Simulation summary

RbNaMgZnAs2 (Pmm2) was studied in GGA-PBEsol, where its energy of mixing from RbNaMg2As2 and RbNaZn2As2 in the P4mm structure equals -6.148 meV/atom.